Computed values

cesium samarium sulfide CsSmS2 [R-3m] | r2SCAN+rVV10 | hole eff. mass (ab plane) 0.71 m0 | mh* (∥ c) 4.2 m0
palladium bismuth selenide Pd3Bi2Se [C2/c] | r2SCAN | mean Bader effective charge QB of Pd -0.23 e | mean Bader effective charge QB of Bi 0.53 e | mean Bader effective charge QB of Se -0.37 e